First-principles data

A (10-11)-oriented surface of ilmenite-type NaMnCl3 (16.2 Å thick film) was studied in DFT-PBEsol, where its magnetization M equals 1.00 μB per atom. The (010) surface of NaMn3O6 (space group C2/m) (8.4 Å film) was studied in DFT-r2SCAN, where its magnetization M equals 1.00 μB per atom. Mg3Tb (space group Fm-3m, No. 225) was studied in OFR2, where its magnetization M equals 1.44 μB per atom. A sheet of MgMn2Cl6 (space group C2/m) (1 layer) was studied in rVV10 (remark: not the ground state), where its magnetization M equals 1.11 μB per atom. Within DFT-r2SCAN, FeCo4Ir7 (space group P2/m, No. 10) is found to have a magnetization M of 0.93 μB per atom. La3CoGa3Ge2 (space group P-62m, No. 189) was studied in DFT-r2SCAN, where its magnetization M equals 0.05 μB per atom. Within DFT-HSE06, a (100)-oriented surface of TmVO4 (space group I4_1/amd, No. 141) (7.1 Å thick film) is found to have a magnetization M of 0.33 μB per atom. Within DFT-r2SCAN, Mn5Cr3Co4Ge4 (space group P-43m, No. 215) is found to have a magnetization M of 1.93 μB per atom.